Computed values

[r²SCAN] sodium cyanate (NaOCN) (No. 160): theoretical density = 1.94 g/cc, ΔE vs. competing phases = 79 meV atom⁻¹, cohesion energy = 5.12 eV atom⁻¹; vs experimental value: density = 1.937 g/cm³ (F5_1 type)
[r²SCAN] LaPS (No. 62), (001) face: surface energy γ = 0.5 J/m2
[r²SCAN linear response] Ti₂TaO₆ (No. 12): paramagnetic Curie temperature θ_p from linear-response theory = 349 K, magnon velocity from linear response = 11.9 km/s, molecular-field Néel point from a linear-response calculation = 367 K
[r²SCAN+rVV10] RbInBr₂ (No. 166): theoretical density = 3.95 g/cc, ΔE vs. competing phases = 61 meV atom⁻¹, cohesion energy = 2.92 eV atom⁻¹
[a photovoltaic cell's simulation (drift-diffusion, with HSE06's gap and AMSET on r²SCAN's bands)] Sb₄Se₃S₃ (No. 26): V_oc under 405 nm laser irradiation = 0.98 V
[G₀W₀@HSE06 with spin-orbit coupling] PbS₃ (No. 11): E_inv (G0W0, negative for inverted bands) = 1.06 eV, energy margin of the class assignment at the G0W0 level = 1.06 eV
[r²SCAN] Cd₂Sn₂As₃N (No. 5), (101̄) face: surface energy γ = 0.6 J/m2
[diffusion Monte Carlo on cohesion (with LDA's fixed nodes, against r²SCAN+rVV10)] Sb₄SiSe₈ (No. 216): ΔE_coh (DMC − DFT) = -0.20 eV atom⁻¹